Computed values

With r²SCAN+rVV10, we obtain for C16H20Cl2CuN4O10 in P-1 an absolute value of eQV_zz/h at the chlorine nucleus of 1.14 MHz and a highest ν_NQR(Cl) of 0.620 MHz.

With r2SCAN meta-GGA, we obtain for tetragonal Au5InSi in P4/mmm a ⟨ε_2^inter⟩ (800–2500 nm) of 25.

Calculations on tetragonal MnAl3 in P4_2/mnm with r2SCAN meta-GGA yield a volume per atom of 16 A^3/atom.

Calculations on Hg2PaCl5 in I4/mmm with r²SCAN+rVV10 yield a shortest Pa–Cl bond length of 2.54 Å and a shortest Hg–Hg distance of 2.75 Å.

Calculations on orthorhombic ordered CoSb0.5As0.5 in Pmmn with r2SCAN meta-GGA yield a net magnetization of 0.0 μB/atom.

With r2SCAN meta-GGA, we obtain for La2PdCuZn4 in Amm2 a shortest Cu–Zn bond length of 2.58 Å, a shortest Pd–Zn bond length of 2.68 Å, a shortest La–Pd bond length of 2.79 Å and a shortest La–Cu bond length of 2.85 Å.

With r2SCAN meta-GGA, we obtain for orthorhombic Lu2OsB6 in Pbam a stiffness matrix element C11 of 529 GPa, a stiffness matrix element C12 of 77.7 GPa, a stiffness matrix element C13 of 98.6 GPa, a stiffness matrix element C22 of 530 GPa, a stiffness matrix element C23 of 92.0 GPa and a stiffness matrix element C33 of 465 GPa.

Calculations on K2Hg2Te2S in C2/m with r²SCAN+rVV10 yield a conduction-band effective mass along b of 0.16 m₀, an electron effective mass m* parallel to the reciprocal axis a* of 0.22 m₀ and an effective electron mass in the c direction of 2.5 m₀.

Calculations on the Mössbauer hyperfine parameters of 99Ru in hexagonal Zr5RuSb3 in P6_3/mcm with r2SCAN meta-GGA yield a ruthenium isomer shift referenced to metallic ruthenium of 0.32 mm/s, an e²qQ for Ru of -1.13 mm/s, a principal EFG component V_zz at the Ru site of -14.6 ×10²¹ V/m² and an EFG asymmetry parameter η at the Ru site of 0.00.

With r²SCAN+rVV10, we obtain for CaYAgTe3 in P21/m a mean Bader basin volume V_Bader of Ag of 21.0 Å^3, a mean Bader basin volume V_Bader of Ca of 15.3 Å^3, a mean Bader basin volume V_Bader of Y of 16.1 Å^3 and a mean Bader basin volume V_Bader of Te of 42.0 Å^3.

Calculations on monoclinic ordered Rb1.5Na0.5PaTe3 in C2/m with HSE06 hybrid DFT yield a theoretical bandgap energy of 2.5 eV.

With r2SCAN meta-GGA, we obtain for monoclinic BaCeMoN4 in P2_1/m a hole effective mass along [010] of 1.0 m₀ and a hole effective mass at 3° from the a axis of 4.4 m₀.